Simulation summary

monoclinic Ga2PAs [Pm], Pm order with 56% unlike pairs | SevenNet-l3i5 (machine-learned potential) | mean atomic volume: 22.1 Å³/atom